DFT results

Cl6KNaTe in P312; r²SCAN+D3(BJ)-ATM; me* 1.54 m_0
O8SSeTe2 in Cm; GGA-PBEsol; me* 0.51 m_0
GaInSe2Te2Zn in C2; rSCAN (remark: doubtful); me* 0.14 m_0
ScGaAl2N4 in Cmmm; TM; me* 0.52 m_0